With PET-OMat-S+D3(BJ) (machine-learned potential), we obtain for Sc2BiSbSe4Te2 (Cm) a bulk modulus B0 of 44 GPa.